When an indium atom occupying an aluminum lattice site (site 6 of 10) in AgAl5 (P3m1, trigonal) (1 in 40) is calculated with SCAN+rVV10, the density of states within about 0.4 eV of the Fermi level is 0.360 states/eV per atom.